Simulation summary

crystal & symmetry & functional & result \\
\hline
Li$_{2}$HCl & R-3m & PET-OMat-S (machine-learned potential) & lowest zone-centre optic mode frequency (negative when imaginary) 176.3 cm-1 \\
AuCuSe & Cmcm & PBEsol & lowest zone-centre optic mode frequency (negative when imaginary) 42.09 cm-1 \\
ZrAg6Al & P4/mmm & MACE-MPA-0 (machine-learned potential) & lowest zone-centre optic mode frequency (negative when imaginary) -55.68 cm-1 \\
Fe$_{6}$Sc$_{2}$N & P4/mmm & PET-OMat-S (machine-learned potential) & lowest zone-centre optic mode frequency (negative when imaginary) 121.5 cm-1 \\
Ca5Ga2As4 & Cmce & PET-OMat-S (machine-learned potential) & lowest zone-centre optic mode frequency (negative when imaginary) -35.73 cm-1 \\
Mn3HgS2Se2 & R3m & SevenNet-0 (machine-learned potential) & lowest zone-centre optic mode frequency (negative when imaginary) 25.54 cm-1 \\
CsLiGeF$_{6}$ & P312 & PBEsol & lowest zone-centre optic mode frequency (negative when imaginary) 51.54 cm-1; direction-averaged optical dielectric constant 2.009; isotropically averaged refractive index n(λ → ∞) 1.417; refractive index difference n$_{e}$ − n$_{o}$ 0.012 \\
Pd$_{4}$Ag$_{2}$ZnCd & P4/mmm & PET-MAD-S 1.6 (machine-learned potential) & lowest zone-centre optic mode frequency (negative when imaginary) 73.77 cm-1 \\
In$_{2}$Tl$_{2}$Al$_{3}$Sb$_{7}$ & R3m & PET-OMat-S (machine-learned potential) & lowest zone-centre optic mode frequency (negative when imaginary) 15.91 cm-1 \\
Ru$_{3}$PtAl$_{4}$ & Pmmm & PBEsol & lowest zone-centre optic mode frequency (negative when imaginary) 101.8 cm-1 \\
MgSc$_{5}$Ni$_{3}$Ag$_{3}$ & Imm2 & PET-OMat-S (machine-learned potential) & lowest zone-centre optic mode frequency (negative when imaginary) 42.35 cm-1 \\
Hg3ZnSe4 & Amm2 & PBEsol & lowest zone-centre optic mode frequency (negative when imaginary) 13.78 cm-1 \\
Pd$_{2}$Ga & I4/mcm & r2SCAN & lowest zone-centre optic mode frequency (negative when imaginary) 76.16 cm-1 \\
ZrTaGa$_{4}$ & P6/mmm & PBEsol & lowest zone-centre optic mode frequency (negative when imaginary) 74.43 cm-1 \\
Co7Ni2 & P-31m & MEAM (force field) & lowest zone-centre optic mode frequency (negative when imaginary) 136.0 cm-1 \\
Sc5Ni & P63/mmc & MACE-MPA-0 (machine-learned potential) & lowest zone-centre optic mode frequency (negative when imaginary) -42.32 cm-1 \\
ZrSiSe & P4/nmm & PBEsol & lowest zone-centre optic mode frequency (negative when imaginary) 114.7 cm-1 \\
Si2Te5 & C2/m & PET-MAD-S 1.6 (machine-learned potential) & lowest zone-centre optic mode frequency (negative when imaginary) 44.65 cm-1 \\
Cd$_{6}$S$_{2}$Se$_{3}$Te & Pm & PET-MAD-S 1.6 (machine-learned potential) & lowest zone-centre optic mode frequency (negative when imaginary) 28.98 cm-1 \\
Cr$_{5}$Ge$_{3}$C & P6$_{3}$/mcm & PET-OMat-S (machine-learned potential) & lowest zone-centre optic mode frequency (negative when imaginary) 121.7 cm-1 \\
Co$_{2}$AgSn$_{4}$ & R-3m & PBEsol & lowest zone-centre optic mode frequency (negative when imaginary) 77.37 cm-1 \\
In$_{3}$Al$_{2}$As$_{4}$Sb & R3m & SevenNet-l3i5 (machine-learned potential) & lowest zone-centre optic mode frequency (negative when imaginary) 31.40 cm-1 \\
bromoform (CHBr$_{3}$) & P6$_{3}$ & HSE06+D3 & lowest zone-centre optic mode frequency (negative when imaginary) 21.44 cm-1 \\
Mn$_{5}$In & Cmmm & PBEsol & lowest zone-centre optic mode frequency (negative when imaginary) 143.7 cm-1 \\